Zr2CSn MAX phase, neutral carbon interstitial (C_i), 32-atom cell, chemical potentials of the pure elements / PBEsol / E_f 2.4 eV
SrGaAl (P-6m2), neutral Sr vacancy, 24-atom cell, from the pure elements / SevenNet-0 (machine-learned potential) / E_f 2.3 eV
BiSb3SeTe5 (Cm), neutral tellurium-on-antimony antisite defect (Te_Sb) (site 1 of 3), 30-atom cell, chemical potentials of the pure elements / PBE+D3(BJ) (remark: doubtful) / E_f 0.9 eV
SnLiSc (F-43m), neutral tin vacancy (V_Sn), 24-atom cell, chemical potentials of the pure elements / PET-OMat-S (machine-learned potential) / E_f 3.3 eV
GeC7 (P-43m), neutral C vacancy (next to 3 C and 1 Ge), 32-atom cell, Ge-rich / RPBE (remark: doubtful: it includes the strain energy of another functional's geometry) / E_f -0.2 eV
PtSn3Se8 (P2/m), neutral lithium in an interstitial position (Li_i), 24-atom cell, chemical potentials of the pure elements / LDA (remark: doubtful: it includes the strain energy of another functional's geometry) / E_f -1.7 eV
SiGe (C2/c), neutral germanium vacancy (V_Ge), 32-atom simulation cell, Ge-rich chemical potentials / LDA (remark: doubtful: it includes the strain energy of another functional's geometry) / E_f 1.7 eV
SnZrBa2O6 (Fm-3m), neutral tin-on-zirconium antisite defect (Sn_Zr), 40-atom cell, chemical potentials of the pure elements / LAK (remark: doubtful: it includes the strain energy of another functional's geometry) / E_f 5.6 eV
Al2BP3 (I-4m2), neutral phosphorus interstitial (P_i), 30-atom cell, chemical potentials of the pure elements / PBEsol / E_f 0.4 eV
rock-salt AgCl (Fm-3m), neutral Ag vacancy, 32-atom cell, Ag-rich / PBEsol / E_f 0.1 eV
TiHf2C3 (P-3m1), neutral oxygen in an interstitial position (O_i), 24-atom cell, chemical potentials of the pure elements / PBEsol / E_f 1.1 eV
Zn6S5Se (P3m1), neutral zinc vacancy (V_Zn) (site 4 of 6), 36-atom cell, chemical potentials of the pure elements / MACE-MPA-0 (machine-learned potential) / E_f 3.7 eV
Sn3Ge5 (R3m), neutral Ge vacancy (site 4 of 5), 32-atom cell, Ge-rich / PBEsol / E_f 1.7 eV
W2MoS6 (Cm), neutral W-on-S antisite (site 2 of 6), 36-atom cell, from the pure elements / MACE-MPA-0 (machine-learned potential) (remark: doubtful: it includes the strain energy of another functional's geometry) / E_f 5.6 eV
SnSi2Ge3 (P3m1), neutral Sn vacancy (site 1 of 2), 36-atom cell, from the pure elements / PBE / E_f 1.4 eV
VZr3Hf2N6 (C2), neutral zirconium vacancy (Vac_Zr) (site 1 of 3), 36-atom cell, chemical potentials of the pure elements / PBE (remark: doubtful: it includes the strain energy of another functional's geometry) / E_f 2.2 eV